CaSrNI [P-3m1], -1% biaxial strain in the (0001) plane | vdW-DF-cx | energy relative to the unstrained cell 1.954 meV/atom | mean in-plane stress, positive in tension -1.252 GPa
GaZnAsS [R3m] | r²SCAN (remark: doubtful) | lattice thermal conductivity along the c axis at 300 K 19.70 W/(m K)